Computed values

Compound & Space group & Functional & Volume [A^3/atom] \\
\hline
Pd4Ni3Co & R-3m, #166 & SevenNet-0 (machine-learned potential) & 13 \\